DFT results

Q: What does PBE0-D3(BJ)//ωB97X-D3(BJ) give for the gas-phase DEA channel Sc(NCO)₃ + e⁻ → Sc(NCO)₂ + NCO⁻ (remark: not checked against measurements)?
A: The thermochemical onset at 0 K is 1.80 eV.

Task: estimate the ωB97M-V//ωB97X-D3(BJ) result for WCl₃⁻ formation through loss of neutral NH₂ in DEA to gaseous WCl₃(NH₂) (remark: not checked against measurements).
Answer: thermochemical onset at 0 K 1.75 eV

Task: estimate the PBE0-D3(BJ) result for the gas-phase reaction [SrEt2]2 → 2 SrEt2 (remark: not checked against measurements).
Answer: dissociation enthalpy at 298 K 231.1 kJ/mol and entropy of reaction at 298 K and 1 bar 178 J/(mol K)

Task: estimate the HSE06 on r2SCAN geometries result for an O atom (bonded to 2 Ga and 1 Zn; 3.22 Å from the defect) at an O vacancy (charge 0; the missing O was bonded to 1 In and 2 Zn; nearest metals Zn at 1.7 Å, Zn at 1.7 Å, In at 2.5 Å, Ga at 3.6 Å and Zn at 3.6 Å) in a-InGaZnO₄ (cooling rate 270 K/ps) (remark: such values missed their lab check; a learned potential made the glass).
Answer: oxygen-17 quadrupolar coupling C_Q 5.21 MHz

Task: estimate the rev-vdW-DF2//r2SCAN+rVV10 result for the ligand transfer O* + SO2Cl2 → O-SO2Cl* + Cl*, which hands Cl to a top Mo atom (originally bonded to 6 O) on clean (010) facet of α-MoO₃ (1.29 nm² cell) (remark: not checked against measurements; the slab may be too thin).
Answer: pre-reaction adsorption energy, negative for a bound state -0.27 eV and ΔE_rxn (separated reactants → product) 0.58 eV

Q: What does RPBE give for O interstitial at the coincidence-site-lattice interface between Al₃Sc(111) and N-terminated TaN(0001) with the WC structure (one solute atom per 0.87 nm², matched at 1:4 surface cells, rotated by 0°, TaN strained by -1.6% and -1.6%) (remark: not checked against measurements; an idealized interface, with no sites tried inside the TaN)?
A: The segregation energy of the most favorable segregation site, with respect to an interstitial site in bulk Al₃Sc (negative for binding) is -0.97 eV.

Q: What does r2SCAN+rVV10 give for wurtzite AlN co-doped with Mg on 8.33% of cation sites and O on 8.33% of anion sites (stress-free, one quasi-random Al44Mg4N44O4 cell)?
A: The longitudinal acoustic velocity along c (open circuit) is 10.81 km/s.

Task: estimate the ωB97X-D3(BJ) result for the product complex of the gas-phase ligand exchange WOF4 + SiH2Cl2 → WOClF3 + SiH2ClF (singlet).
Answer: interatomic distance R(W-F) for the bond cleaved during the reaction 2.47 Å, Mayer bond order for the tungsten–fluorine bond that undergoes cleavage in the reaction 0.12, interatomic distance R(Si-Cl) for the bond cleaved during the reaction 3.94 Å, Mayer bond order for the silicon–chlorine bond that undergoes cleavage in the reaction 0.00, W–Cl distance (bond formed in the reaction) 2.28 Å and bond order (Mayer) of the W–Cl bond formed on going from reactants to products 1.12

Q: What does HSE06 give for interstitial H near the interface of amorphous Al2O3 on amorphous In3GaZn2O8 (3.2 Å into the amorphous Al2O3 from interface 1, bonded to 1 O at charge +1, bonded to 2 Al + 1 Zn at charge -1) (remark: one site in one model; one charge is only metastable; its depth differs with its charge; this method missed its lab check)?
A: The defect level (+1/-1) above EV of a-In₃GaZn₂O₈ is 3.86 eV, the (+1/-1) charge transition level below the CBM of amorphous In₃GaZn₂O₈ is -1.60 eV, the defect level (+1/-1) above EV of a-Al₂O₃ is 3.85 eV and the (+1/-1) charge transition level below the CBM of amorphous Al₂O₃ is 1.59 eV.

Task: estimate the scalar-relativistic r2SCAN result for an isolated pair of neutral H and K atoms (lowest electronic state found, spin-unrestricted).
Answer: ⟨S²⟩ value at R = 0.25 Å 2.00, ⟨S²⟩ value at R = 0.3 Å 0.49, ⟨S²⟩ value at R = 0.35 Å 0.28, ⟨S²⟩ value at R = 0.4 Å 0.15, ⟨S²⟩ value at R = 0.45 Å 0.14 and ⟨S²⟩ value at R = 0.5 Å 0.23

Q: What does HSE06 on r2SCAN+rVV10 geometries give for the rutile modification of TiO₂ ((001) film strained 25% of the way to the lattice of RuO2, space group P42/mnm) (remark: not checked against measurements)?
A: The calculated band gap Eg is 3.41 eV.

Q: What does HSE06 ΔSCF on r2SCAN geometries give for O replacing P (OP) in GaP (gallium monophosphide) (charge -1, atom: P with 4 Ga at 2.35 to 2.76 Å, 3.3 Å from the defect) (remark: such values missed their lab check, which had only other elements)?
A: The P 2p core-electron binding energy shift (ΔCEBE) relative to the pristine lattice is -0.64 eV.

Task: estimate the r2SCAN+rVV10 result for initially bare Ge(100), with buckled dimers (p(2×2)), after adsorbing 1.6 HBr per nm² (1.28 nm² cell).
Answer: avg. Bader partial charge, added H on 1 Ge -0.29 e and mean H-Ge bond length for added H bonded to 1 Ge 1.535 Å

Q: What does r2SCAN give for dysprosium-doped tetragonal Hf₀.₅Zr₀.₅O₂ (space group P42/nmc) with Dy on 18.8% of its cation sites and compensating vacancies on 4.69% of its O sites (stress-free, one quasi-random Hf13Zr13Dy6O61 cell) (remark: not checked against measurements; the tetragonal cell is distorted, and is tetragonal only on average; nearer to cubic than to tetragonal; 4f levels left out)?
A: The calculated band gap Eg (counting any defect levels) is 4.41 eV.

Task: estimate the HSE06 ΔSCF on r2SCAN+rVV10 geometries result for a surface Si atom (bonded to 3 O, and to O of the adsorbate; 1.9 Å below the adsorbate-free surface's top heavy atom) beside reacted MeCHO (turned into C2H5O2 (with OH from the slab, on Si)) on α-cristobalite SiO₂(101) with 4.9 Q³ silanols/nm² (coverage 0.61 per nm²) (remark: its lab check passed, but had no case like this; other products may be lower).
Answer: Si 2p3/2 core-level binding energy (CLBE, from the surface's pre-adsorption vacuum level, aligned to one measured peak) 108.53 eV and Si 2p3/2 BE shift from the substrate signal -0.16 eV

Task: estimate the HSE06-D3(BJ)//r2SCAN+rVV10 result for the reaction I* + H* → HI(g) (recombinative desorption) at two bonded surface atoms (Si-I and Si-H) on Si(110) surface with its remaining dangling bonds terminated by H (1.25 nm² cell) (remark: r2SCAN+rVV10 missed its lab check on barriers; other bonds change too).
Answer: activation energy of the reverse reaction starting from the adsorbed products 0.22 eV and Ea,overall incl. desorption (largest energy increase from any state to a later one) 3.29 eV

Q: What does HSE06 on r2SCAN geometries give for the antiphase boundary on (110) in AlAs (aluminium arsenide) in F-43m, no. 216 (after sliding sideways from the ideal structure, under 2% compressive biaxial strain in the plane, repeated every 30 Å) (remark: not checked against measurements)?
A: The calculated bandgap narrowing is 0.314 eV, the ΔEv relative to the perfect crystal is 0.272 eV, the E_CBM − E_CBM(perfect crystal) is -0.043 eV and the calculated Eg without the fault is 1.802 eV.

Task: estimate the r2SCAN result for a free-standing 0.46 nm diameter [100] nanowire of Mo2N in I41/amd (6 atoms per repeat, as Mo4N2, 300 K, current along the wire, by projection on atomic spheres) (remark: magnetic here, unlike the bulk, perhaps spuriously; another spin state competes).
Answer: ballistic conductance fraction at undercoordinated sites 44.0 %

Q: What does r2SCAN+rVV10 give for Zr adatom on a free-standing 1T-SnS₂ monolayer containing a single top-layer S vacancy (at the transition state for passing through) (remark: the highest hop lies on one face, not in the crossing)?
A: The sheet deformation energy is 2.41 eV.

Q: What does PBE0-D3(BJ)/SMD//B3LYP-D4 give for the aqueous reaction of the HF₂⁻ ion with Zr(OH)₃-NH₂ (a model cluster for the oxidised surface of zirconium nitride) that breaks the Zr–N bond (3 further explicit waters, etchant at 1 mol/L, a path on which the metal first binds the new group) (remark: this method missed its lab check; includes the metal's uptake of water; the metal may hold too few waters)?
A: The reactant-complex free energy at 25 °C, referenced to the free reactants is -77.3 kJ/mol, the Gibbs free energy of the first transition state (Zr-F bond formation) relative to the separated reactants at 25 °C is -42.4 kJ/mol, the G(first intermediate) − G(separated reactants) at 25 °C (intermediate with the bond intact and a new non-water group on the metal) is -113.3 kJ/mol, the relative free energy of TS2 at 25 °C (Zr-F bond formation, separated reactants taken as zero) is -79.8 kJ/mol, the relative free energy of the bond-intact second intermediate bearing a new non-aqua ligand on the metal (25 °C, sum of isolated reactants set to zero) is -139.6 kJ/mol and the ΔG(TS3, Zr–N cleavage) vs. separated reactants at 25 °C is -96.1 kJ/mol.

Task: estimate the r2SCAN+rVV10//rev-vdW-DF2 result for CH₃CH₂CHC on Co(0001) (remark: the same calculation in rev-vdW-DF2 missed its lab check).
Answer: formation energy ΔEf with respect to gaseous CH₄ and H₂ 3.59 eV

Q: What does PBE0-D3(BJ)//ωB97X-D3(BJ) give for the NF₂CF₂⁺ + F + 2e⁻ channel in electron ionization of gaseous CF₃NF₂ (parent molecule: pentafluoromethylamine)?
A: The thermochemical onset at 0 K is 13.83 eV.

Task: estimate the r2SCAN result for an O atom (bonded to 1 Ga and 2 Zn; 2.71 Å from the defect) at an O vacancy holding two H (charge 0; as two H on metals; the missing O was bonded to 1 In and 3 Zn; nearest metals Zn at 1.9 Å, Zn at 2.1 Å, In at 2.1 Å, Zn at 2.8 Å and Zn at 3.3 Å) in a-InGaZnO (In:Ga:Zn = 3:1:1) (remark: not checked against measurements; a learned potential made the glass; with the core hole its sign may differ).
Answer: initial-state O 1s core-level binding energy shift relative to the O average in the defect-free film 0.04 eV and O 1s BE shift (initial state only, same atom, defective minus pristine) 0.26 eV

Q: What does RPBE-D3(0) on r2SCAN+rVV10 geometries give for one Ne atom on free-standing monolayer h-BN with a divacancy (remark: r2SCAN+rVV10 missed its lab check on the few such cases measured; bonds of the sheet break open; partly strain, at r2SCAN+rVV10's lattice constant)?
A: The energy of the penetration transition state with respect to the free gas is 3.41 eV, the activation barrier Ea for the physisorbed species to penetrate the sheet is 3.44 eV and the energy needed to climb from the intrapore minimum to the highest point on the way through is 3.44 eV.